Simulation summary

Q: What does LDA (VWN) give for ScIrFeGa in F4̄3m, no. 216?
A: The DOS within ~0.2 eV of EF is 1.171 states/eV per atom, the Fermi-surface average of vF is 1.717 10⁵ m/s, the near-EF spin polarization is -83.35 % and the largest local magnetic moment (spin contribution) is 0.960 μB.

Q: What does MN12-SX give for hexagonal HfB₂ (-1.5% uniaxial strain along [11-20])?
A: The DOS within ~0.2 eV of EF is 0.082 states/eV per atom.

Q: What does AM05+SOC give for YCoSi₂ in Cmcm, no. 63?
A: The DOS within ~0.2 eV of EF is 0.497 states/eV per atom.

Q: What does hybrid DFT (HSE06) give for TaNbSi₃C₅ in P3m1, no. 156 (at 1.5 GPa) (remark: doubtful: the average over energy may be far from the value at the Fermi level itself, and can even change the other way)?
A: The DOS within ~0.2 eV of EF is 0.255 states/eV per atom.

Q: What does N12-SX give for MgLaAg₂ in Fm3̄m, no. 225?
A: The DOS within ~0.2 eV of EF is 0.776 states/eV per atom and the Fermi-surface average of vF is 5.500 10⁵ m/s.

Q: What does DFT (r2SCAN) give for BaNiAs₂ in Cmcm, no. 63?
A: The DOS within ~0.2 eV of EF is 0.386 states/eV per atom.

Q: What does DFT (PBEsol) give for Ru2CuAl in Pmmm?
A: The DOS within ~0.2 eV of EF is 1.347 states/eV per atom, the Fermi-surface average of vF is 3.269 10⁵ m/s, the modulus of rigidity (Hill average) is 98.23 GPa, the isotropic Young's modulus in the Voigt–Reuss–Hill (VRH) scheme is 258.0 GPa, the intraband plasma frequency ωp (isotropic average) is 6.634 eV and the Drude plasma frequency for light polarized in the basal plane is 6.811 eV.

Q: What does DFT (r2SCAN) give for PtGaGe in F4̄3m, no. 216 (on the lattice of CoGaGe)?
A: The DOS within ~0.2 eV of EF is 0.285 states/eV per atom and the Fermi-surface average of vF is 10.38 10⁵ m/s.

Task: estimate the HSE12+SOC result for Ti₂RuMoN₄ in P6̄m2, no. 187.
Answer: DOS within ~0.2 eV of EF 0.388 states/eV per atom

Q: What does DFT (r2SCAN) give for Fe₂CoGe in P4/mmm, no. 123?
A: The DOS within ~0.2 eV of EF is 0.639 states/eV per atom, the Fermi-surface average of vF is 4.255 10⁵ m/s, the near-EF spin polarization is -44.91 % and the largest local magnetic moment (spin contribution) is 2.896 μB.

Task: estimate the rVV10 result for PtZrSe3Te in P3m1.
Answer: DOS within ~0.2 eV of EF 0.200 states/eV per atom, modulus of rigidity (Hill average) 24.04 GPa, isotropic Young's modulus in the Voigt–Reuss–Hill (VRH) scheme 59.98 GPa, elastic constant C11 111.1 GPa, elastic constant C12 30.64 GPa and elastic constant C13 21.29 GPa

Task: estimate the TASK result for PtCuSbS₂ in Cmc2₁, no. 36.
Answer: DOS within ~0.2 eV of EF 0.117 states/eV per atom

Q: What does DFT (r2SCAN) give for MgHfSb in P4/nmm, no. 129?
A: The DOS within ~0.2 eV of EF is 0.295 states/eV per atom, the intraband plasma frequency ωp (isotropic average) is 3.172 eV, the Drude plasma frequency for light polarized in the basal plane is 3.816 eV, the Drude ħω_p (c-axis component) is 1.025 eV, the directionally averaged resistivity–mean free path product is 30.96 10⁻¹⁶ Ω m² and the ρλ figure of merit for basal-plane transport is 21.45 10⁻¹⁶ Ω m².

Task: estimate the hybrid DFT (HSE06) result for ZrPtNi4 in F-43m (at 5 GPa).
Answer: DOS within ~0.2 eV of EF 0.562 states/eV per atom

Task: estimate the rVV10 result for NbBSe in R3̄m, no. 166 (+1.5% uniaxial strain along [1-100], other dimensions held).
Answer: DOS within ~0.2 eV of EF 0.243 states/eV per atom, E_strained − E_unstrained 2.756 meV per atom and axial stress under uniaxial loading (tensile positive) 3.693 GPa

Task: estimate the DFT (r2SCAN) result for Mg₂Co₃As in R3̄m, no. 166.
Answer: DOS within ~0.2 eV of EF 0.549 states/eV per atom, near-EF spin polarization -46.12 % and largest local magnetic moment (spin contribution) 0.970 μB